[Ru(C2H3O2)3(H2O)3] in water, octahedral, doublet, ligand bound by 3 carboxyl O; ligand, in any protonation state: acetate by ωB97M-V/SMD//B3LYP-D4 with 12 explicit outer waters => total intrinsic atomic orbital charge on the outer waters 0.00 e
[Pb(C10H12N2O8)]2− in water, roughly trigonal prismatic, singlet, ligand bound by 2 amine N and 4 carboxyl O; ligand, in any protonation state: ethylenediaminetetraacetate by ωB97M-V/SMD//B3LYP-D4 with 12 explicit outer waters => total intrinsic atomic orbital charge on the outer waters -0.58 e
[Ti(C6H4O2)(H2O)4]+ (solvent: water), octahedral, doublet, ligand bound by 2 phenolic O; ligand, in any protonation state: catecholate by ωB97M-V/SMD//B3LYP-D4 with 12 explicit outer waters => total intrinsic atomic orbital charge on the outer waters 0.36 e
[TiCl3(H2O)3] in water, octahedral, S = 1/2 by ωB97M-V/SMD//B3LYP-D4 with 12 explicit outer waters => total intrinsic atomic orbital charge on the outer waters 0.27 e